Simulation summary

Q: What does r2SCAN on r2SCAN+rVV10 geometries give for a C atom (bonded to H and 2 C; one of 4 alike) of intact adsorbed MgCp2 on amorphous Si3N4 with 4.3 NH2 and 4.3 NH per nm² (coverage 0.86 per nm²) (remark: one small patch, and a learned potential made the glass; the surface is metastable, as it has a lower form; partly dissociated, with a bond stretched by over 18%)?
A: The Bader charge of C (ground state) is -0.20 e, the Bader charge of C (with the core hole, counting its charge) is -1.25 e, the adsorbate's gain of Bader electrons with the core hole (which overstates the charge transfer) is 0.11 and the range of the initial-state C 1s shifts over the like atoms (highest less lowest) is 0.08 eV.

Q: What does r2SCAN on r2SCAN+rVV10 geometries give for a C atom (bonded to 2 H, C and Al; C-C 1.54 Å, C-Al 2.01 Å) of intact adsorbed AlEt3 on hydroxylated (-111) face of monoclinic-phase HfO2 bearing 2.3 terminal and 2.3 bridging OH groups per square nanometer (coverage 0.76 per nm²) (remark: a bond of the surface opens)?
A: The Bader charge of C (ground state) is -0.55 e, the Bader charge of C (with the core hole, counting its charge) is -1.30 e and the adsorbate's gain of Bader electrons with the core hole (which overstates the charge transfer) is 0.14.

Q: What does r²SCAN give for a complex of a C interstitial and the H interstitial in 4H-SiC [#186] (4H polytype, charge -1, on the C site with 4 Si at 1.88 to 1.90 Å)?
A: The Bader charge of C (one atom 2.4 Å from the defect's centre) is -2.70 e, the Bader charge of Si (one atom 2.5 Å from the defect's centre) is 2.71 e, the Bader charge of Si (one atom 2.6 Å from the defect's centre) is 2.70 e, the Bader charge of C (one atom 2.6 Å from the defect's centre) is -2.69 e, the Bader charge of Si (one atom 2.8 Å from the defect's centre) is 2.72 e and the Bader charge of C (one atom 2.9 Å from the defect's centre) is -2.73 e.

Task: estimate the r2SCAN on r2SCAN+rVV10 geometries result for a C atom (bonded to 3 H and C; one of 2 alike) of intact adsorbed iPrOH on bare Ru(0001) slab (coverage 0.99 per nm²).
Answer: Bader charge of C (ground state) 0.01 e, Bader charge of C (with the core hole, counting its charge) -1.11 e, adsorbate's gain of Bader electrons with the core hole (which overstates the charge transfer) 0.33 and range of the initial-state C 1s shifts over the like atoms (highest less lowest) 0.19 eV

Q: What does r2SCAN on r2SCAN+rVV10 geometries give for a C atom (bonded to 2 H, C and Al; C-C 1.52 Å, C-Al 2.03 Å) of intact adsorbed AlEt3 on clean (100) surface of silicon with p(2×2) ordering of buckled dimers (coverage 0.85 per nm²) (remark: at best metastable, as a reacted form is lower)?
A: The Bader charge of C (ground state) is -0.56 e, the Bader charge of C (with the core hole, counting its charge) is -1.27 e and the adsorbate's gain of Bader electrons with the core hole (which overstates the charge transfer) is 0.26.

Task: estimate the r2SCAN on r2SCAN+rVV10 geometries result for a C atom (in C2H6N; bonded to 3 H and N; C-N 1.42 Å) of the adsorbed product of the step Hf(NMe2)4 → Hf(NMe2)3* + NMe2* on clean (10-10) surface of wurtzite ZnO (coverage 0.75 per nm²) (remark: the product may have lower forms).
Answer: Bader charge of C (ground state) 0.41 e, Bader charge of C (with the core hole, counting its charge) -0.72 e and adsorbate's gain of Bader electrons with the core hole (which overstates the charge transfer) 0.20

Q: What does r2SCAN on r2SCAN+rVV10 geometries give for a C atom (bonded to H and 2 C; one of 3 alike) of intact adsorbed pyridine on hydroxylated (-111) surface of monoclinic ZrO2 with 4.5 bridging OH groups per nm² (coverage 0.75 per nm²)?
A: The Bader charge of C (ground state) is 0.06 e, the Bader charge of C (with the core hole, counting its charge) is -1.24 e, the adsorbate's gain of Bader electrons with the core hole (which overstates the charge transfer) is 0.11 and the range of the initial-state C 1s shifts over the like atoms (highest less lowest) is 0.36 eV.

Q: What does r2SCAN on r2SCAN+rVV10 geometries give for a C atom (bonded to 2 H, C and Al; one of 2 alike) of gaseous chlorodiethylaluminium (AlEt2Cl) (isolated molecule)?
A: The Bader charge of C (ground state) is -0.70 e and the Bader charge of C (with the core hole, counting its charge) is -1.34 e.